Computed values

According to r2SCAN, stibiotantalite (TaSbO₄) has a high-frequency dielectric constant ε∞ (r2SCAN) of 5.33.
According to r2SCAN, ordered Cs₀.₈Rb₀.₂Br (space group R-3m) has a high-frequency dielectric constant ε∞ (r2SCAN) of 2.93.
At the r2SCAN level, CaZn(CO₃)₂ (space group R32) shows a high-frequency dielectric constant ε∞ (r2SCAN) of 2.87.
According to r2SCAN, NaLiAu2S4 (space group C2/m) has a high-frequency dielectric constant ε∞ (r2SCAN) of 8.04.